Computed values

Sc2NiPt9 (P4/mmm) by r²SCAN (remark: metallic, and in good metals electrons carry most of the heat) → bulk over shear modulus 2.48, longitudinal sound speed 4.47 km/s, transverse sound speed 2.29 km/s, mean sound speed 2.56 km/s, Debye temperature 307 K, minimum lattice thermal conductivity 0.82 W/(m K)
BaRhSb (P213) by r²SCAN+rVV10 (remark: metallic, and in good metals electrons carry most of the heat) → bulk over shear modulus 3.35, longitudinal sound speed 3.60 km/s, transverse sound speed 1.66 km/s, mean sound speed 1.87 km/s, Debye temperature 182 K, minimum lattice thermal conductivity 0.41 W/(m K)
Ta2V3Sn (P63/mmc) by r²SCAN (remark: metallic, and in good metals electrons carry most of the heat) → bulk over shear modulus 3.79, longitudinal sound speed 4.80 km/s, transverse sound speed 2.12 km/s, mean sound speed 2.39 km/s, Debye temperature 282 K, minimum lattice thermal conductivity 0.79 W/(m K)
Ba5LaIn6 (Immm) by r²SCAN (remark: metallic, and in good metals electrons carry most of the heat) → bulk over shear modulus 1.94, longitudinal sound speed 2.93 km/s, transverse sound speed 1.62 km/s, mean sound speed 1.80 km/s, Debye temperature 161 K, minimum lattice thermal conductivity 0.31 W/(m K)
ordered Sc2Te2.5S0.5 (C2/m) by r²SCAN+rVV10 (remark: metallic, and in good metals electrons carry most of the heat) → bulk over shear modulus 1.64, longitudinal sound speed 3.89 km/s, transverse sound speed 2.26 km/s, mean sound speed 2.51 km/s, Debye temperature 247 K, minimum lattice thermal conductivity 0.51 W/(m K)
In6IrO12 (R-3) by r²SCAN → bulk over shear modulus 2.68, longitudinal sound speed 5.77 km/s, transverse sound speed 2.88 km/s, mean sound speed 3.23 km/s, Debye temperature 417 K, minimum lattice thermal conductivity 1.2 W/(m K)
AsO2 (P-1) by r²SCAN+rVV10 → bulk over shear modulus 1.46, longitudinal sound speed 3.88 km/s, transverse sound speed 2.32 km/s, mean sound speed 2.57 km/s, Debye temperature 324 K, minimum lattice thermal conductivity 0.85 W/(m K)
ZrIrPd2 (P4/mmm) by r²SCAN (remark: metallic, and in good metals electrons carry most of the heat) → bulk over shear modulus 2.13, longitudinal sound speed 5.19 km/s, transverse sound speed 2.79 km/s, mean sound speed 3.11 km/s, Debye temperature 369 K, minimum lattice thermal conductivity 0.95 W/(m K)
BiPd2F11 (I4/mcm) by r²SCAN → bulk over shear modulus 2.22, longitudinal sound speed 5.09 km/s, transverse sound speed 2.70 km/s, mean sound speed 3.02 km/s, Debye temperature 371 K, minimum lattice thermal conductivity 1.0 W/(m K)
RbCuBr3 (I4/mmm) by r²SCAN+rVV10 → bulk over shear modulus 2.77, longitudinal sound speed 2.58 km/s, transverse sound speed 1.27 km/s, mean sound speed 1.43 km/s, Debye temperature 140 K, minimum lattice thermal conductivity 0.31 W/(m K)
Ru3RhGa4 (Pmmm) by r²SCAN (remark: metallic, and in good metals electrons carry most of the heat) → bulk over shear modulus 2.20, longitudinal sound speed 5.83 km/s, transverse sound speed 3.10 km/s, mean sound speed 3.46 km/s, Debye temperature 433 K, minimum lattice thermal conductivity 1.2 W/(m K)
Ta4CrFe3 (P4/mmm) by r²SCAN (remark: metallic, and in good metals electrons carry most of the heat) → bulk over shear modulus 2.41, longitudinal sound speed 4.93 km/s, transverse sound speed 2.55 km/s, mean sound speed 2.85 km/s, Debye temperature 349 K, minimum lattice thermal conductivity 0.94 W/(m K)